Simulation summary

r²SCAN+rVV10 gives WAs(110) surface in I4₁md (film 4.7 angstroms in thickness) (remark: doubtful: it includes the strain energy of another functional's geometry) a surface formation energy of 1.32 J/m².
PBEsol predicts that Mg₂HgS₃(010) surface in Fdd2 (film 18.2 angstroms in thickness) has a calculated minimum direct band gap of 1.930 eV.
HISS predicts that HfTiSe₃Te in P2₁/m has a N(E) within ~0.4 eV of EF of 0.161 states/eV per atom.
r2SCAN gives the (110) surface of Ba2P in Fd-3m (11.6 Å film) a work function of 2.17 eV.
optB88-vdW gives a neutral vacancy on the platinum sublattice in Zr₃Pt₄Sb₄ in I4̄2m (relative to the pure elements, supercell of 33 atoms) (remark: doubtful: it includes the strain energy of another functional's geometry) a formation energy E_f of 2.07 eV.
r²SCAN+rVV10 predicts that a selenium-for-oxygen substitution (site 1 of 4) in BaNb₇O₉ in P4/mmm (site fraction 1/18) has a N(E) within ~0.4 eV of EF of 0.230 states/eV per atom.
PBEsol+D3(BJ) gives CsTlTeSe₂(010) surface in C2/m (film 8.1 angstroms in thickness) a calculated minimum direct band gap of 0.329 eV.
rev-vdW-DF2 predicts that a gallium-for-zinc substitution (3-fold site) in Ca₃RhZn₃ in P1̄ (site fraction 1/12) has a N(E) within ~0.4 eV of EF of 0.610 states/eV per atom.
r2SCAN predicts that the (100) surface of Hf2Rh2In in P4/mbm (3.8 Å film) has a calculated band gap Eg of 0.00 eV.
r2SCAN predicts that ZrNbIr₁₀ in C2/m has an average distance between Nb and its 12 nearest neighbours of 2.755 Å and an average distance between Zr and its 12 nearest neighbours of 2.778 Å.
PBEsol gives Mg₃CuAl₃Ge₂ in P6̄2m an elastic modulus C33 of 141.1 GPa, an elastic modulus C44 of 37.58 GPa, a Poisson's ratio from the Hill-averaged bulk and shear moduli of 0.255, a vL (polycrystal) of 5.839 km s⁻¹, a vt (polycrystal) of 3.350 km s⁻¹ and a Debye temperature from elastic wave velocities of 428.9 K.
r2SCAN gives ScNbB₃(001) surface in Cmcm (film 6.2 angstroms in thickness) a work function of 3.70 eV.
rVV10 predicts that Pb₃GeSe₄ in C2/m has a B0 of 27 GPa.
LDA predicts that Zr8CuNiGa2 in P422 has an E_f of -0.36 eV/atom.
PBEsol gives ScInS₂ in R3̄m (remark: doubtful: the gap is so narrow that the bands may be inverted) an electron effective mass of 0.95 m_e.
PBEsol gives Te substituting for P in W2Fe3P in P63/mmc (1 in 6) a N(E) within ~0.4 eV of EF of 1.201 states/eV per atom, a degree of spin polarisation around EF of -25.00 %, a net spin magnetic moment per cell of 12.37 Bohr magnetons and a maximum site-projected spin moment of 0.888 Bohr magnetons.
HSEsol gives the (10-10) surface of Y3NiCu2Al3 in P-62m (6.0 Å film) (remark: doubtful: it includes the strain energy of another functional's geometry) a surface formation energy of 1.53 J/m².
PBEsol gives CaAg₄ZnGa₂ in R3̄m an a-axis length of 4.459 Å, a c lattice constant of 25.54 Å, a ρ_calc of 7.663 g/cc, an average nearest-neighbor distance ⟨dNN⟩ of 2.669 Å and a shortest interatomic contact of 2.542 Å.
HSE06 predicts that PdNi₄Cu₄(110) surface in I4/mmm (film 10.7 angstroms in thickness) has a calculated band gap Eg of 0.00 eV.
mBEEF predicts that La₆InPbGe in P6̄ has a N(E) within ~0.4 eV of EF of 1.146 states/eV per atom.
PBEsol predicts that Zr₂Mo₃Ge₄(010) surface in P2₁/c (film 10.2 angstroms in thickness) has a N(E) within ~0.2 eV of EF of 0.639 states/eV per atom.
r2SCAN gives a neutral vacancy on the iridium sublattice (next to 11 Ir and 1 Mn) in MnIr₈ in I4/mmm (supercell of 27 atoms) (remark: doubtful) a net spin magnetic moment per cell of 4.922 Bohr magnetons.
r²SCAN+rVV10 gives a tin-for-silicon substitution in CuSiO₃ in Pmma (dopant: Sn, 25%) (remark: not the ground state) an a-axis length of 8.215 Å, a cell parameter along the b axis of 2.915 Å, a c lattice constant of 4.814 Å, an average nearest-neighbor distance at the 4-coordinate dopant site of 1.930 Å and a relative change in mean atomic volume of 2.899 %.
PBEsol gives GaSn₂As in I4̄2d a B0 of 49 GPa.